HSE06 on r²SCAN geometries run on InGaZnO4 (amorphous), In atom (bonded to 5 O at 2.07 to 2.34 Å), defect-free, quenched sample 8 (remark: such values missed their lab check, which had only other elements; a learned potential made the glass) finished: nuclear quadrupole interaction constant C_Q(¹¹⁵In) = 266 MHz
LAK on r²SCAN geometries run on amorphous In-Zn oxide (In:Zn = 1:1), In atom (bonded to 6 O at 2.11 to 2.38 Å), defect-free, quenched sample 3 (remark: such values missed their lab check, which had only other elements; a learned potential made the glass) finished: nuclear quadrupole interaction constant C_Q(¹¹⁵In) = -159 MHz
LAK on r²SCAN geometries run on amorphous oxide with a metal composition of In:Ga:Zn = 10:1:1, In atom (bonded to 6 O; 3.99 Å from the defect) at an O vacancy holding one H (charge +1; as H on metal; the missing O was bonded to 3 In; nearest metals In at 2.0 Å, In at 2.3 Å, In at 2.4 Å, In at 3.1 Å and In at 3.6 Å) (remark: such values missed their lab check, which had only other elements; a learned potential made the glass) finished: nuclear quadrupole interaction constant C_Q(¹¹⁵In) = 134 MHz
LAK on r²SCAN geometries run on amorphous oxide with a metal composition of In:Ga:Zn = 4:2:3, In atom (bonded to 5 O; 3.62 Å from the defect) at interstitial H (charge +1; as a hydroxyl; nearest metals Zn at 2.5 Å, In at 2.6 Å, Ga at 2.6 Å, In at 3.3 Å and Ga at 3.4 Å) (remark: such values missed their lab check, which had only other elements; a learned potential made the glass; includes a lasting rearrangement of the glass) finished: nuclear quadrupole interaction constant C_Q(¹¹⁵In) = 177 MHz
HSE06 on r²SCAN geometries run on amorphous oxide with a metal composition of In:Ga:Zn = 2:1:1, In atom (bonded to 5 O and 1 H; to 6 O without the defect; 2.14 Å from the defect) at an O vacancy holding two H (charge 0; as two H on metals; the missing O was bonded to 3 In and 1 Zn; nearest metals In at 2.0 Å, In at 2.2 Å, In at 2.3 Å, Zn at 3.1 Å and Ga at 3.6 Å) (remark: such values missed their lab check, which had only other elements; a learned potential made the glass; the sign means little, as η is near 1) finished: nuclear quadrupole interaction constant C_Q(¹¹⁵In) = 191 MHz
HSE06 on r²SCAN geometries run on In2O3 (amorphous), In atom (bonded to 6 O; 2.71 Å from the defect) at interstitial H (charge -1; as a hydroxyl; nearest metals In at 2.6 Å, In at 2.7 Å, In at 2.7 Å, In at 2.8 Å and In at 2.9 Å) (remark: such values missed their lab check, which had only other elements; a learned potential made the glass; it may ionize in a larger cell; metals trap two of the electrons, and in HSE06 such forms are almost never as stable as charge +1) finished: nuclear quadrupole interaction constant C_Q(¹¹⁵In) = 262 MHz
LAK on r²SCAN geometries run on amorphous indium gallium oxide with an atomic In:Ga ratio of 2:1, In atom (bonded to 6 O; 2.80 Å from the defect) at interstitial H (charge +1; as a hydroxyl; nearest metals In at 2.5 Å, In at 2.6 Å, Ga at 2.6 Å, In at 2.6 Å and In at 2.7 Å) (remark: such values missed their lab check, which had only other elements; a learned potential made the glass) finished: nuclear quadrupole interaction constant C_Q(¹¹⁵In) = 182 MHz
r2SCAN run on amorphous oxide with a metal composition of In:Ga:Zn = 3:1:2, In atom (bonded to 6 O; 3.75 Å from the defect) at interstitial H (charge -1; as H on metal; nearest metals Zn at 1.8 Å, In at 1.8 Å, Ga at 2.3 Å, Zn at 2.6 Å and In at 3.5 Å) (remark: such values missed their lab check, which had only other elements; a learned potential made the glass; usually not the lowest form at this charge) finished: nuclear quadrupole interaction constant C_Q(¹¹⁵In) = -64 MHz, EFG tensor asymmetry = 0.57
HSE06 on r²SCAN geometries run on amorphous oxide with a metal composition of In:Ga:Zn = 4:1:1, In atom (neighbours O at 2.00, 2.06, 2.14, 2.16 and 2.40 Å; nearest metal In at 3.04 Å; 2.34 Å from the defect) at an O vacancy (charge +2; the missing O was bonded to 1 In, 1 Ga and 2 Zn; nearest metals In at 2.3 Å, Zn at 2.4 Å, Zn at 2.5 Å, Ga at 3.1 Å and Zn at 3.2 Å) (remark: such values missed their lab check, which had only other elements; a learned potential made the glass; includes a lasting rearrangement of the glass) finished: nuclear quadrupole interaction constant C_Q(¹¹⁵In) = -413 MHz, EFG tensor asymmetry = 0.76
LAK on r²SCAN geometries run on amorphous oxide with a metal composition of In:Ga:Zn = 5:1:6, In atom (bonded to 6 O at 2.10 to 2.35 Å) (the higher in coupling of 2 such), defect-free, quenched sample 2 (remark: such values missed their lab check, which had only other elements; a learned potential made the glass) finished: nuclear quadrupole interaction constant C_Q(¹¹⁵In) = 259 MHz
r2SCAN run on amorphous oxide with a metal composition of In:Ga:Zn = 3:1:1, In atom (bonded to 5 O and 1 H; to 6 O without the defect; 1.98 Å from the defect) at an O vacancy holding one H (charge +1; as H on metal; the missing O was bonded to 3 In; nearest metals In at 2.0 Å, In at 2.1 Å, In at 2.2 Å, In at 3.2 Å and Ga at 3.6 Å) (remark: such values missed their lab check, which had only other elements; a learned potential made the glass) finished: nuclear quadrupole interaction constant C_Q(¹¹⁵In) = 163 MHz, EFG tensor asymmetry = 0.62